Computed values

When a neutral magnesium-on-germanium antisite in Mg2GeSiO6 (R3, rhombohedral) (40-atom host supercell) is calculated with DFT (PBE), the net spin moment of the cell is 2 μB and the largest spin moment on one atom is 0.155 μB.

We ran DFT (PBE) on the neutral barium vacancy in Ba2SnTiO6 (Amm2, orthorhombic) (30-atom host supercell) (remark: doubtful: the moment doesn't fit the electron count, so bands are partly filled on this k-mesh) and found that its net spin moment of the cell is 1.888 μB and its largest spin moment on one atom is 0.164 μB.

When a neutral indium-on-phosphorus antisite (site 3 of 3) in In5AlP6 (P-4m2, tetragonal) (24-atom host supercell) is calculated with revPBE+D3(BJ) (remark: doubtful), the net spin moment of the cell is 0.222 μB and the largest spin moment on one atom is 0.019 μB.

We ran revPBE on carbon replacing nitrogen in wurtzite indium nitride (P6_3mc, hexagonal) (x_C = 25%) (remark: doubtful) and found that its net spin moment of the cell is 0.331 μB and its largest spin moment on one atom is 0.095 μB.

We ran r2SCAN meta-GGA on Au substituting for Cd in CdZnSe2 (R3m) (1 in 7) (remark: doubtful: the moment doesn't fit the electron count, so bands are partly filled on this k-mesh) and found that its net spin moment of the cell is 0.888 μB and its largest spin moment on one atom is 0.189 μB.

We ran r2SCAN meta-GGA on a neutral silicon-on-chromium antisite in a sheet of CrSiTe3 (chromium silicon telluride) (30-atom host supercell) (remark: doubtful: the moment doesn't fit the electron count, so bands are partly filled on this k-mesh) and found that its net spin moment of the cell is 14.5 μB and its largest spin moment on one atom is 3.330 μB.

We ran DFT (PBEsol) on nitrogen replacing oxygen (site 2 of 3) in WO3 (tungsten trioxide) (P2_1/c, monoclinic) (x_N = 8.33%) and found that its net spin moment of the cell is 1 μB.

We ran rSCAN on gallium replacing silicon in β-cristobalite silica (I-42d, tetragonal) (doped at 1 in 8, biaxially strained by +1% in the (001) plane) and found that its net spin moment of the cell is 1 μB and its largest spin moment on one atom is 0.106 μB.

We ran DFT (PBE) on the neutral indium vacancy (site 1 of 2) in In2Ga3AlN6 (P3m1, trigonal) (36-atom host supercell) and found that its net spin moment of the cell is 3 μB and its largest spin moment on one atom is 0.541 μB.

When the neutral antimony vacancy in a sheet of BiSbS3 (20-atom host supercell) is calculated with PBE+D3 (remark: doubtful: the moment doesn't fit the electron count, so bands are partly filled on this k-mesh), the net spin moment of the cell is 0.777 μB and the largest spin moment on one atom is 0.114 μB.

When the neutral tin vacancy in cubic perovskite barium stannate (40-atom host supercell) is calculated with PBE+D3(BJ) (remark: doubtful: the moment doesn't fit the electron count, so bands are partly filled on this k-mesh), the net spin moment of the cell is 3.333 μB and the largest spin moment on one atom is 0.377 μB.

We ran DFT (PBEsol) on the neutral germanium vacancy in GeSi2O6 (C2, monoclinic) (36-atom host supercell) and found that its net spin moment of the cell is 4 μB and its largest spin moment on one atom is 0.699 μB.

We ran mBJ on cadmium replacing sodium in NaSi2N3 (Cmc2_1, orthorhombic) (x_Cd = 25%) (remark: doubtful: the moment doesn't fit the electron count, so bands are partly filled on this k-mesh) and found that its net spin moment of the cell is 0.526 μB and its largest spin moment on one atom is 0.191 μB.

When indium replacing zinc in ScZnAlO4 (R3m, rhombohedral) (-3% biaxial strain in the (0001) plane (indexed on the ordered cell), 1 in 4) is calculated with DFT (PBE) (remark: doubtful), the net spin moment of the cell is 0.124 μB and the largest spin moment on one atom is 0.026 μB.

We ran r2SCAN meta-GGA on a neutral native gallium interstitial in GaAl5N6 (Cm, monoclinic) (36-atom host supercell) (remark: doubtful) and found that its net spin moment of the cell is 1 μB.

We ran r2SCAN meta-GGA on bismuth replacing calcium in CsCaCl3 (cesium calcium chloride) (Cmmm, orthorhombic) (-1.5% biaxial strain in the (110) plane (indexed on the ordered cell), 1 in 6) and found that its net spin moment of the cell is 1 μB and its largest spin moment on one atom is 0.290 μB.

We ran HSE06 hybrid DFT on the neutral germanium vacancy in SiGe (P3m1, trigonal) (36-atom host supercell) and found that its net spin moment of the cell is 0.000 μB and its largest spin moment on one atom is 0.001 μB.

When N substituting for O (site 2 of 4) in Y2TaNbO8 (C2) (6.25% N) is calculated with DFT (PBE), the net spin moment of the cell is 1 μB and the largest spin moment on one atom is 0.518 μB.

We ran r2SCAN meta-GGA on B substituting for S in SrSO3 (P21/m) (1 in 6) and found that its net spin moment of the cell is 1 μB and its largest spin moment on one atom is 0.189 μB.

When the neutral silicon vacancy (4-fold site) in CaBe2Ge2-type CeIr2Si2 (30-atom host supercell) is calculated with optB88-vdW, the net spin moment of the cell is 2.532 μB and the largest spin moment on one atom is 0.453 μB.

We ran DFT (PBE) on carbon replacing nitrogen (next to 2 Ge and 2 Hf) in Hf3Ge3N8 (Imm2, orthorhombic) (1/16 substitution) and found that its net spin moment of the cell is 0.999 μB and its largest spin moment on one atom is 0.283 μB.

We ran DFT (PBEsol) on indium replacing lead in tetragonal lead titanate (P4mm, tetragonal) (x_In = 25%) and found that its net spin moment of the cell is 0.968 μB and its largest spin moment on one atom is 0.383 μB.

When a neutral lattice vacancy in diamond cubic silicon (Fd-3m, cubic) (32-atom host supercell) is calculated with WC (remark: doubtful: the moment doesn't fit the electron count, so bands are partly filled on this k-mesh), the net spin moment of the cell is 0.644 μB and the largest spin moment on one atom is 0.037 μB.

When antimony replacing tellurium in a sheet of MoTe2 (molybdenum ditelluride) (x_Sb = 12.5%) is calculated with DFT-LDA (remark: doubtful: the moment doesn't fit the electron count, so bands are partly filled on this k-mesh), the net spin moment of the cell is 0.750 μB and the largest spin moment on one atom is 0.124 μB.

We ran r2SCAN meta-GGA on germanium replacing aluminum (4-fold site) in theta-alumina (x_Ge = 12.5%) and found that its net spin moment of the cell is 1 μB and its largest spin moment on one atom is 0.173 μB.

When the neutral nitrogen vacancy (site 2 of 4) in In3GaN4 (P3m1, trigonal) (32-atom host supercell) is calculated with DFT (PBEsol) (remark: doubtful), the net spin moment of the cell is 0.397 μB and the largest spin moment on one atom is 0.026 μB.

We ran DFT-LDA on the neutral nitrogen vacancy (next to 1 Ge and 2 Si) in Ge3Si3N8 (P-6, hexagonal) (28-atom host supercell) (remark: doubtful) and found that its net spin moment of the cell is 0.332 μB and its largest spin moment on one atom is 0.116 μB.

When a neutral tellurium-on-antimony antisite in a sheet of ScSbSeTe2 (35-atom host supercell) is calculated with r²SCAN+rVV10, the net spin moment of the cell is 1 μB and the largest spin moment on one atom is 0.201 μB.

We ran PBE+D3(BJ) on phosphorus replacing sulfur (site 3 of 4) in HfSnS4 (P3m1, trigonal) (x_P = 6.25%) and found that its net spin moment of the cell is 0.996 μB and its largest spin moment on one atom is 0.213 μB.

When phosphorus replacing selenium in InGa3SeS3 (P3m1, trigonal) (1/4 substitution) is calculated with PBE+D3(BJ) (remark: doubtful: the moment doesn't fit the electron count, so bands are partly filled on this k-mesh), the net spin moment of the cell is 0.556 μB and the largest spin moment on one atom is 0.070 μB.

We ran BLYP on In substituting for Si in Mg2SiO4 (Fd-3m) (1 in 4) and found that its net spin moment of the cell is 1 μB and its largest spin moment on one atom is 0.175 μB.

When oxygen replacing nitrogen (next to 2 B) in a sheet of AlBN2 (1/16 substitution) is calculated with HSE06 hybrid DFT (remark: doubtful), the net spin moment of the cell is 1 μB.